First-principles data

| Crystal | Case | Functional | Remark | Result |
|---|---|---|---|---|
| gas-phase ion-pair formation e⁻ + MoO2Cl(OEt) → MoO2Cl⁻ + OEt⁺ (rearranged) + e⁻ | - | ωB97M-V//ωB97X-D3(BJ) | not checked against measurements; unsure, as CCSD(T) disagrees; a ground state's spin is unsure | thermochemical threshold at 0 K 7.77 eV |
| amorphous SiO2 with 4.1 OH per nm², carrying the product of O-H* + Mo(cht)(CO)3 → O-Mo(CO)3(cht·H)* | reaction Mo(CO)3(cht·H)* + H2 → MoH(CO)3* + cht·H2, 1.45 nm² supercell, gas pressure 10 Pa | transition-state theory on HSE06-D3(BJ)//r²SCAN+rVV10 | not checked against measurements; one patch of a glass that a learned potential made; the slab has a lower form | log10 of the site-normalised net rate (s⁻¹) at 150 °C, parallel reactions not considered -9.9; log10 of the site-normalised net rate (s⁻¹) at 250 °C, parallel reactions not considered -7.6; log10 of the site-normalised net rate (s⁻¹) at 350 °C, parallel reactions not considered -6.0; log10 of the site-normalised net rate (s⁻¹) at 450 °C, parallel reactions not considered -4.9 |
| m-HfO2(001) between two Ti3AlC(001) contacts | Al atom (bonded to 1 O at 1.87 Å and 8 Ti at 2.76 to 3.04 Å; in the electrode's outer plane) in a stack | LAK ΔSCF on r²SCAN geometries | atoms' shifts narrowly missed their lab check; one small model of the interface; the stack's own moments are left out | binding energy of the aluminum 2p core level from the Fermi energy, calibrated using one experimental line 72.55 eV |
| tetragonal (P42/nmc) ZrO2 with Sc on 6.25% of the cation sites and compensating vacancies on 1.56% of the O sites | clamped to the polar phase's (111) plane at -2% biaxial strain, in its own lowest orientation, one quasi-random Zr30Sc2O63 cell | r2SCAN | not checked against measurements | mean high-frequency relative permittivity 5.00 |